Calculated properties

Crystal; Symmetry; Functional; Result; lab value
CaI4Sr; P2/m; r²SCAN+rVV10; "hole effective mass along a 0.45 m0; hole mass parallel to the c-axis 1.9 m0; m_h* along b 1.9 m0"; -
Zn2Ti3O8; C2/m; r²SCAN; "hole effective mass at 19° from the normal to the bc plane 1.3 m0; valence-band hole effective mass at an angle of 19° to c 2.5 m0; m_h* along b 6.0 m0"; -
La2ZnTi3O10; I-4m2; r²SCAN; "m* of holes parallel to the (001) plane 1.8 m0; hole mass parallel to the c-axis 9.6 m0"; -
Am2O8P2Sr; R-3m; r²SCAN; m* of holes parallel to the (001) plane 20 m0; -
NaTbP4O12; P21/c; r²SCAN; "hole effective mass perpendicular to the ab plane 3.9 m0; m_h* along b 11 m0"; -
BaNNb3O7; Cm; r²SCAN; m_h* along b 1.9 m0; -
C17H17N3; P-1; r²SCAN+rVV10; hole mass m_h at 4° off the b-axis 33 m0; -
HfPbSe4Tl2; C2/c; r²SCAN+rVV10; "hole effective mass at 5° from the normal to the bc plane 0.20 m0; m_h* along b 0.41 m0; valence-band hole effective mass at an angle of 5° to c 0.51 m0"; -
LiMo4Nd2O16Rb; C2/c; r²SCAN; "hole effective mass at 2° from the normal to the bc plane 2.1 m0; valence-band hole effective mass at an angle of 2° to c 7.5 m0; m_h* along b 46 m0"; -
selenium (Se); P3221; r²SCAN+rVV10; "m* of holes parallel to the (001) plane 3.2 m0; hole mass parallel to the c-axis 0.83 m0"; Se (trigonal, P3121): hole mass = 1.4 m_e (density-of-states)
CsBaVO4; Pnma; r²SCAN; "m_h* along b 4.4 m0; hole mass parallel to the c-axis 6.2 m0; hole effective mass along a 8.0 m0"; -
SrHAsO4·H2O; Pbca; r²SCAN; "hole mass parallel to the c-axis 30 m0; hole effective mass along a 41 m0"; -
CaF6SrZn; P-31c; r²SCAN; "m* of holes parallel to the (001) plane 20 m0; hole mass parallel to the c-axis 12 m0"; -
BrClFNp; R3m; r²SCAN+rVV10; m* of holes parallel to the (001) plane 26 m0; -
C8H10O8; P21/c; r²SCAN+rVV10; hole mass parallel to the c-axis 4.3 m0; -
AgCaO4V; Pnma; r²SCAN; "hole effective mass along a 1.2 m0; hole mass parallel to the c-axis 1.9 m0; m_h* along b 5.3 m0"; -
Ag2F8PbZr; Pmmm; r²SCAN; m_h* along b 7.6 m0; -
F9K5O4U2; C2/c; r²SCAN; "hole effective mass m_h* at 27° from the (001) normal 37 m0; m_h* along b 40 m0"; -
HPRb2; Pnma; r²SCAN+rVV10; "hole mass parallel to the c-axis 2.5 m0; hole effective mass along a 2.6 m0; m_h* along b 32 m0"; -
β-sodium gallate; -; r²SCAN; "hole mass parallel to the c-axis 1.8 m0; m_h* along b 5.6 m0; hole effective mass along a 8.0 m0"; -
C10H16N10OS2; P-1; r²SCAN+rVV10; "hole eff. mass (17° from a) 9.0 m0; hole mass 15° off the (010) normal 16 m0; valence-band hole effective mass at an angle of 18° to c 25 m0"; -
C14H12Br2S3; P21212; r²SCAN+rVV10; "hole mass parallel to the c-axis 2.6 m0; m_h* along b 36 m0; hole effective mass along a 48 m0"; -
Bi6GeTe10; R-3m; r²SCAN+rVV10; "m* of holes parallel to the (001) plane 0.20 m0; hole mass parallel to the c-axis 2.5 m0"; -
Mg2Te6Tl3U; C2/m; r²SCAN+rVV10; "m_h* along b 2.6 m0; hole effective mass along a 2.6 m0; hole effective mass perpendicular to the ab plane 8.0 m0"; -